First-principles data

DFT (PBEsol) gives a Mg-for-In substitution in ordered AuIn$_{0.5}$Al$_{1.5}$ (P$\bar{4}$m2, #115) (substituted fraction x = 1/4) a substitution energy E$_{sub}$ of -0.45 eV.
r²SCAN+SOC predicts that Si substituting for Cu in CaCuO2 (P4/mmm) (1 in 8) has a substitution energy E$_{sub}$ of -4.60 eV.
r²SCAN+rVV10 predicts that a N-for-O substitution (next to 1 Mn and 2 Ti) in TiMnO$_{4}$ (P2$_{1}$/c, #14) (substituted fraction x = 1/24) has a substitution energy E$_{sub}$ of 4.43 eV.
SevenNet-l3i5 (machine-learned potential) gives Te substituting for Br (6-fold site) in RbLiBr2 (P4/nmm) (1 in 16) (remark: doubtful: the cell's symmetry or starting geometry may have kept it from a lower structure) a substitution energy E$_{sub}$ of 2.64 eV.
DFT (r2SCAN) gives an Y-for-Sr substitution (site 1 of 2) in Sr$_{3}$Zr$_{2}$RuO$_{9}$ (P4/mmm, #123) (substituted fraction x = 1/6) a substitution energy E$_{sub}$ of -0.17 eV.
DFT (r2SCAN) gives a Cu-for-Ge substitution in MnGaGe (P4/nmm, #129) (substituted fraction x = 1/8) (remark: doubtful) a substitution energy E$_{sub}$ of 0.30 eV.
BEEF-vdW predicts that I substituting for Cl in Sr2CuO2Cl2 (I4/mmm) (1 in 10) (remark: doubtful: it includes the strain energy of another functional's geometry) has a substitution energy E$_{sub}$ of 1.43 eV.
DFT (r2SCAN) gives a Cd-for-In substitution (site 3 of 3) in AgIn$_{5}$ (P4/mmm, #123) (substituted fraction x = 1/20) a substitution energy E$_{sub}$ of 0.01 eV.
AM05 predicts that a Ge-for-Sn substitution (site 4 of 4) in SrMg$_{2}$Sn$_{4}$ (P$\bar{1}$, #2) (substituted fraction x = 1/16) (remark: doubtful: it includes the strain energy of another functional's geometry) has a substitution energy E$_{sub}$ of 0.05 eV.
DFT (PBEsol) gives a Cd-for-Zn substitution in ilmenite-type ZnSiO$_{3}$ (substituted fraction x = 1/8) a substitution energy E$_{sub}$ of 1.16 eV.
r²SCAN+D3(BJ) gives a Te-for-Se substitution (next to 3 Cd and 3 Mg) in MgCd$_{2}$SSe$_{2}$ (P3m1, #156) (substituted fraction x = 1/18) a substitution energy E$_{sub}$ of 1.02 eV.
DFT (r2SCAN) predicts that a Cl-for-O substitution in ScGeO (P4/nmm, #129) (substituted fraction x = 1/8) has a substitution energy E$_{sub}$ of 4.66 eV.
DFT (PBEsol) predicts that Ti substituting for Cr in CrN (I4/mmm) (1 in 16) has a substitution energy E$_{sub}$ of -2.75 eV.
PET-OMat-S (machine-learned potential) predicts that a Sn-for-Ir substitution in L10 NbIr (substituted fraction x = 1/16) has a substitution energy E$_{sub}$ of 0.92 eV.
r²SCAN+D3(BJ)-ATM gives Te substituting for Se (site 3 of 7) in TiSn3SSe7 (Pm) (1 in 14) (remark: doubtful: it includes the strain energy of another functional's geometry) a substitution energy E$_{sub}$ of 0.65 eV.
PET-OMAD-S (machine-learned potential) predicts that a W-for-Zr substitution in ZrSi$_{2}$ (C2/c, #15) (substituted fraction x = 1/10) has a substitution energy E$_{sub}$ of 2.25 eV.
BEEF-vdW gives a Hf-for-Ti substitution (site 2 of 2) in Ti$_{3}$VC$_{3}$ (Cmcm, #63) (substituted fraction x = 1/12) (remark: doubtful: it includes the strain energy of another functional's geometry) a substitution energy E$_{sub}$ of 0.06 eV.
mBEEF gives a Sn-for-Si substitution in MgScAu$_{2}$Si$_{2}$ (Amm2, #38) (substituted fraction x = 1/8) (remark: doubtful: it includes the strain energy of another functional's geometry) a substitution energy E$_{sub}$ of 0.29 eV.
r²SCAN+rVV10+SOC gives Sn substituting for Al (9-fold site) in La3NiAl5 (P31m) (1 in 15) (remark: doubtful: it includes the strain energy of another functional's geometry) a substitution energy E$_{sub}$ of -0.81 eV.
DFT (PBEsol) gives a Zr-for-Ta substitution (8-fold site) in Ta$_{2}$NbW$_{4}$ (Cm, #8) (substituted fraction x = 1/8) a substitution energy E$_{sub}$ of 0.74 eV.
DFT (r2SCAN) gives a P-for-Se substitution (site 3 of 4) in Cd$_{2}$HgSe$_{2}$Te (Cm, #8) (substituted fraction x = 1/12) a substitution energy E$_{sub}$ of 1.88 eV.
DFT (r2SCAN) gives Ga substituting for Au (next to 2 Si) in Ba2Au3Si (Pmm2) (1 in 12) a substitution energy E$_{sub}$ of 0.25 eV.
hybrid DFT (HSE06) predicts that a N-for-Se substitution in Ag$_{3}$TeSe$_{3}$Br (R3m, #160) (substituted fraction x = 1/12) (remark: doubtful: it includes the strain energy of another functional's geometry) has a substitution energy E$_{sub}$ of 3.69 eV.
SG4 gives a Zn-for-Ag substitution in CaYAgCu (F$\bar{4}$3m, #216) (substituted fraction x = 1/8) a substitution energy E$_{sub}$ of -0.02 eV.
DFT (PBEsol) gives a Ta-for-vanadium substitution in AgVO$_{3}$ (C2/c, #15) (substituted fraction x = 1/8) a substitution energy E$_{sub}$ of -0.86 eV.
hybrid DFT (HSE06) gives a Ge-for-Nb substitution in B-Nb$_{2}$O$_{5}$ (C2/c, #15) (substituted fraction x = 1/8) a substitution energy E$_{sub}$ of 6.56 eV.
DFT (PBEsol) gives a Sc-for-Zn substitution in chalcopyrite ZnSnAs$_{2}$ (I$\bar{4}$2d, #122) (substituted fraction x = 1/8) a substitution energy E$_{sub}$ of -0.39 eV.
DFT (PBEsol) predicts that Au substituting for Si in β-MoSi2 (P6222) (1 in 18) (remark: doubtful) has a substitution energy E$_{sub}$ of 1.90 eV.
DFT (r2SCAN) gives Au substituting for Sn in fluorite-type PtSn2 (Fm-3m) (1 in 16) (remark: doubtful) a substitution energy E$_{sub}$ of 0.27 eV.
MACE-MPA-0 (machine-learned potential) predicts that a Ga-for-Si substitution in Cs$_{2}$SiH$_{6}$ (Fm$\bar{3}$m, #225) (substituted fraction x = 1/8) has a substitution energy E$_{sub}$ of 1.60 eV.
DFT (PBEsol) predicts that an Ag-for-Zn substitution in ordered Mg$_{0.5}$Zn$_{0.5}$Ni$_{2}$ (F$\bar{4}$3m, #216) (substituted fraction x = 1/4) has a substitution energy E$_{sub}$ of 0.33 eV.
DFT (PBEsol) gives a Ba-for-K substitution in ordered K$_{0.5}$Na$_{0.5}$SrCl$_{3}$ (R3, #146) (substituted fraction x = 1/4) a substitution energy E$_{sub}$ of 0.83 eV.